DFT results

| Compound | Symmetry | System | Method | Remark | Result |
|---|---|---|---|---|---|
| ordered Sn0.5Ge0.5 | R-3m, no. 166 | at a pressure of 1 GPa | r²SCAN | - | lattice constant a 4.306 Å; lattice constant c 21.37 Å; density 5.555 g/cm³; mean distance to the nearest neighbour 2.609 Å; shortest distance from Sn to its first shell of neighbours 2.634 Å; longest distance from Sn to its first shell of neighbours 2.739 Å |
| Ir3Au | R-3m | +2% biaxial strain in the (0001) plane | HSE | without LO-TO splitting | highest zone-center phonon 200 cm⁻¹ |